DFT results

compound; system; theory; remark; result
amorphous In-Ga-Zn-O (In:Ga:Zn = 1:1:2); "O atom (bonded to 1 Ga and 2 Zn; 3.10 Å from the defect) at an O vacancy with one H 3.4 Å away (charge -1; as H on metal; the missing O was bonded to 1 Ga and 3 Zn; the metals nearest to the vacant site are Zn at 1.5 Å, Ga at 1.6 Å, Zn at 2.8 Å, Zn at 3.3 Å and Zn at 3.4 Å)"; LAK on r2SCAN geometries; "such values missed their lab check; a learned potential made the glass; metals trap two of the electrons, and in HSE06 such forms are almost never as stable as charge +1"; nuclear quadrupole coupling constant C_Q of ¹⁷O 4.81 MHz
amorphous In-Zn-O with In:Zn = 1:2; "O atom (bonded to 4 In; 2.95 Å from the defect) at an O vacancy (charge +2; the missing O was bonded to 2 In and 2 Zn; nearest metals Zn at 1.7 Å, In at 2.2 Å, In at 2.3 Å, Zn at 2.9 Å and Zn at 3.2 Å)"; r²SCAN; "such values missed their lab check; a learned potential made the glass"; "nuclear quadrupole coupling constant C_Q of ¹⁷O 1.71 MHz; electric-field-gradient (EFG) asymmetry η 0.68"